{"formula": "gaseous Sb(OMe)", "case": "name: methoxoantimony", "xc": "binary-encounter-Bethe (BEB) theory on G0W0 levels//ωB97X-D3(BJ)", "remark": "not checked against measurements", "total electron impact ionisation cross-section at 10 eV [Å²]": 0.535, "total electron impact ionisation cross-section at 12 eV [Å²]": 1.27, "total electron impact ionisation cross-section at 15 eV [Å²]": 2.49, "total electron impact ionisation cross-section at 20 eV [Å²]": 4.64, "total electron impact ionisation cross-section at 30 eV [Å²]": 7.44, "total electron impact ionisation cross-section at 50 eV [Å²]": 9.44}
{"formula": "alpha-Al2O3", "sg": "R-3c", "case": "Zr on Al's site next to Zr on Al's site, in its lowest form at each charge", "xc": "HSE06", "remark": "the supercell may bias an open shell's anisotropy; not checked against measurements", "formation enthalpy change ΔH_f of the defect (q = +1, E_F = E_VBM) at -1.5% hydrostatic volumetric strain [meV]": 540, "formation enthalpy change ΔH_f of the defect (q = +1, E_F = E_VBM) at +1.5% hydrostatic volumetric strain [meV]": -521, "formation energy at -2% (001) biaxial strain relative to the unstrained crystal, charge state +1, Fermi level at the valence band maximum [meV]": 1415, "formation energy at +2% (001) biaxial strain relative to the unstrained crystal, charge state +1, Fermi level at the valence band maximum [meV]": -1118, "ΔE_form (-1% strain, uniaxial stress ∥ [100], q = +1, E_F at VBM, most stable orientation) [meV]": 242, "ΔE_form (+1% strain, uniaxial stress ∥ [100], q = +1, E_F at VBM, most stable orientation) [meV]": -201}